Computed values

H-transfer step from adsorbed CHNH₂ to the Cu(111) surface, CHNH₂* → CNH₂* + H* by harmonic transition-state theory on RPBE//rev-vdW-DF2 -> log10(k_f/s⁻¹) at 200 °C 4.6, log10(k_f/s⁻¹) at 300 °C 6.1, log10(k_f/s⁻¹) at 400 °C 7.1, log₁₀(k_−1/s⁻¹), reverse step, per site with θ = 1 for each reacting adsorbate, T = 300 °C 7.3
formation of 2 NH₂* from N₂H₄* on Ru(0001) at a precoverage of 9.8 NH nm⁻², surface cell area 1.02 nm² by harmonic transition-state theory on rev-vdW-DF2 (remark: this method missed its lab check on clean surfaces' barriers; the layer rearranges into a higher form than its reference, and a lower one may exist; the barrier may be too high, as the path starts above the reactants' lowest state) -> log10(k_f/s⁻¹) at 200 °C 7.6, log10(k_f/s⁻¹) at 300 °C 8.5, log10(k_f/s⁻¹) at 400 °C 9.1, log₁₀(k_−1/s⁻¹), reverse step, per site with θ = 1 for each reacting adsorbate, T = 300 °C -0.8
the reaction SiBr2Cl2* → SiBrCl2* + Br* on Si-terminated TaSi2(10-12) by harmonic transition-state theory on rev-vdW-DF2 (remark: this method missed its lab check on barriers) -> log10(k_f/s⁻¹) at 200 °C 8.9, log10(k_f/s⁻¹) at 300 °C 9.6, log10(k_f/s⁻¹) at 400 °C 10.0, log₁₀(k_−1/s⁻¹), reverse step, per site with θ = 1 for each reacting adsorbate, T = 300 °C -2.2, reactive sticking coefficient at 300 °C (log10) -3.6
H-transfer step from adsorbed CH₃CHCHCH₂ to the Rh(211) surface, CH₃CHCHCH₂* → CH₂CHCHCH₂* + H* by harmonic transition-state theory on optB88-vdW//rev-vdW-DF2 (remark: the same calculation in rev-vdW-DF2 missed its lab check on barriers) -> log10(k_f/s⁻¹) at 200 °C 10.1, log10(k_f/s⁻¹) at 300 °C 10.5, log10(k_f/s⁻¹) at 400 °C 10.8, log₁₀(k_−1/s⁻¹), reverse step, per site with θ = 1 for each reacting adsorbate, T = 300 °C 7.3
dissociation step *CNH₂ → *NH₂ + *C on the (110) facet of Mo by harmonic transition-state theory on RPBE//rev-vdW-DF2 -> log10(k_f/s⁻¹) at 200 °C 2.6, log10(k_f/s⁻¹) at 300 °C 4.5, log10(k_f/s⁻¹) at 400 °C 5.9, log₁₀(k_−1/s⁻¹), reverse step, per site with θ = 1 for each reacting adsorbate, T = 300 °C -1.6
the reaction CH3C* → CH2C* + H* on N/Ti-terminated TiN(100) by harmonic transition-state theory on rev-vdW-DF2 (remark: this method missed its lab check on barriers; the saddle has no imaginary mode on a rigid slab) -> log10(k_f/s⁻¹) at 200 °C 3.0, log10(k_f/s⁻¹) at 300 °C 4.6, log10(k_f/s⁻¹) at 400 °C 5.7, log₁₀(k_−1/s⁻¹), reverse step, per site with θ = 1 for each reacting adsorbate, T = 300 °C 8.9
step SiH₄* + Cl* → SiH₃* + HCl* on the Si-terminated (112) facet of the tetragonal phase of WSi₂ by harmonic transition-state theory on r2SCAN+rVV10//rev-vdW-DF2 (remark: the same calculation in rev-vdW-DF2 missed its lab check on barriers) -> log10(k_f/s⁻¹) at 200 °C, per site at unit coverages -4.2, log10(k_f/s⁻¹) at 300 °C, per site at unit coverages -1.5, log10(k_f/s⁻¹) at 400 °C, per site at unit coverages 0.5, log₁₀(k_−1/s⁻¹), reverse step, per site with θ = 1 for each reacting adsorbate, T = 300 °C 4.6
reaction Al(N(CH3)2)(CH3)* → Al(CH3)* + N(CH3)2* on W(110) by harmonic transition-state theory on RPBE//rev-vdW-DF2 -> log10(k_f/s⁻¹) at 200 °C 9.7, log10(k_f/s⁻¹) at 300 °C 10.2, log10(k_f/s⁻¹) at 400 °C 10.5, log₁₀(k_−1/s⁻¹), reverse step, per site with θ = 1 for each reacting adsorbate, T = 300 °C 7.6